BTe3O3F15 [P63/m] (+3% biaxial strain in the (0001) plane) was studied in HSE06+D3, where its (0001) out-of-plane strain equals -0.005 %.
Sn₂SiGe₂ [R3m] (+2.4% biaxial strain in the (0001) plane) was studied in r²SCAN, where its (0001) out-of-plane strain equals -1.066 %.
Within r²SCAN, In₂Al₆Sb₅As₃ [P3m1] (-0.5% biaxial strain in the (0001) plane) is found to have a (0001) out-of-plane strain of 0.223 %.
Within HSE, Sr₃Al₃Si₂SbO₁₄ [P321] (-0.75% biaxial strain in the (0001) plane) is found to have a (0001) out-of-plane strain of 0.549 %.
Within rev-vdW-DF2, V₂CrS₄Se₂ [P3m1] (+2.25% biaxial strain in the (0001) plane) is found to have a (0001) out-of-plane strain of -1.392 %.
ZrSeTe [P3m1] (-1.2% biaxial strain in the (0001) plane) was studied in r²SCAN+rVV10, where its (0001) out-of-plane strain equals 0.653 %.
Within HSE, PbHfS₃ [R3c] (-1.6% biaxial strain in the (0001) plane) is found to have a (0001) out-of-plane strain of 1.867 %.
Within r²SCAN, Bi₂RuAlO₆ [R3̄] (+1% biaxial strain in the (0001) plane) is found to have a (0001) out-of-plane strain of -0.644 %.